Simulation summary

Compound  Space group  System  Functional  Remark  Result
Y2Pt3CuGa4  P-4m2, No. 115  neutral platinum-on-gallium antisite defect (Pt_{Ga}) (site 3 of 3), 30-site supercell  GGA-PBEsol  doubtful: it relaxed to a cell whose proportions differ from the given one's by over 8%  density of electronic states g(E) within roughly 0.4 eV on either side of the Fermi level 0.521 states/eV per atom
Ni3Cu(11-20) surface  R-3m, No. 166  7.4-Å-thick slab  GGA-PBEsol  -  net spin moment 0.46 μB per atom
Cu3AsS4  P-43m, No. 215  tellurium replacing sulfur (Te_{S}), 1 of 16 replaced  GGA-PBEsol  -  energy of substitution 0.77 eV
Sc2FeIn(110) surface  P4/mmm, No. 123  6.7-Å-thick slab  PBEsol+SOC  -  net spin moment 0.31 μB per atom
YSc2Te4  C2/m, No. 12  -  SevenNet-l3i5 (machine-learned potential)  -  shear modulus (VRH average) 19.77 GPa; Young's modulus (Voigt–Reuss–Hill average) 51.16 GPa; VRH Poisson's ratio 0.294; longitudinal wave velocity of the polycrystalline aggregate 3.588 km/s; transverse elastic wave velocity in the polycrystal 1.938 km/s; Debye temperature (elastic) 204.9 K
Hf3WAl8  R3m  Sn substituting for Al (site 2 of 4), 1 in 32  GGA-PBEsol  -  density of electronic states g(E) within roughly 0.4 eV on either side of the Fermi level 0.506 states/eV per atom
K2PtSb2(100) surface  Cmcm, No. 63  10.3-Å-thick slab  r²SCAN+rVV10  -  WF 3.30 eV
MoMn2Al(110) surface  P4/mmm, No. 123  4.2-Å-thick slab  PBEsol+DMFT  -  largest screened d-shell local moment in the paramagnetic phase 1.702 μB; largest unscreened (instantaneous) d-shell local moment 2.581 μB; QP mass enhancement 3.203
La4Ga3Sn  Pmm2  Ge substituting for Ga (site 1 of 3), 1 in 12  GGA-PBEsol  -  energy of substitution -0.71 eV
Zr2VAl3  R-3m, No. 166  -  LDA  -  density of electronic states g(E) within roughly 0.4 eV on either side of the Fermi level 0.893 states/eV per atom
CoPt2Ni(110) surface  P4/mmm, No. 123  3.8-Å-thick slab  r²SCAN  -  surface energy γ 2.21 J m-2
Ta2Ni3(100) surface  P4/nmm, No. 129  6.3-Å-thick slab  GGA-PBEsol  -  surface energy γ 3.19 J m-2
URuSi  Pnma  Lu substituting for U, 1 in 8  LDA  doubtful: it includes the strain energy of another functional's geometry  energy of substitution -0.68 eV
Li3HTeO4  P21/m, No. 11  neutral oxygen-site vacancy (V_{O}) (next to 1 H), 36-site supercell  GW (G0W0@r²SCAN)  -  calculated largest spacing between adjacent energy levels near the Fermi level 6.017 eV; calculated E_gap (HOMO-LUMO) 6.017 eV
Sn5SiGe4  Cm, No. 8  -  SevenNet-0 (machine-learned potential)  -  ΔE_f 0.06 eV per atom
Rb2Mn3O4  P-1  Fe substituting for Mn (site 2 of 2), 1 in 12  PBEsol+U  not the ground state  cell spin magnetic moment 59 μB; maximum local spin moment 4.668 μB
Sc4GeCBi  P21/m, No. 11  gold replacing bismuth (Au_{Bi}), 1 of 4 replaced  rev-vdW-DF2  -  density of electronic states g(E) within roughly 0.4 eV on either side of the Fermi level 0.464 states/eV per atom
W4IrCuAl10  P4/mmm, No. 123  neutral copper-on-tungsten antisite defect (Cu_{W}) (site 2 of 3), relative to the pure elements, supercell of 32 atoms  GGA-PBEsol  -  ΔE_f -0.35 eV
Na6CdGe2  C2/m, No. 12  neutral germanium-site vacancy (V_{Ge}), 36-site supercell  HSE  -  density of electronic states g(E) within roughly 0.4 eV on either side of the Fermi level 0.211 states/eV per atom
Ge6SnSe8  -  neutral tin-on-selenium antisite defect (Sn_{Se}) (next to 2 Ge and 1 Sn) in a sheet, 30-site supercell  GAM  -  EA 4.28 eV
Rb2MgCl2I2  I4/mmm  -  SevenNet-l3i5+D3(BJ) (machine-learned potential)  -  lowest zone-centre optic mode frequency (negative when imaginary) 39.09 cm-1
ruthenium diselenide (RuSe2)  C2/m, No. 12  sheet, 3L  r²SCAN+rVV10  -  E_vac − E_VBM 5.16 eV
Ta2W3Mo2  C2/m, No. 12  neutral tungsten-site vacancy (V_{W}) (8-fold site), relative to the pure elements, supercell of 28 atoms  SevenNet-l3i5 (machine-learned potential)  -  ΔE_f 2.60 eV
HfAl2Ga  F222, No. 22  -  AM05  -  density of electronic states g(E) within roughly 0.4 eV on either side of the Fermi level 0.329 states/eV per atom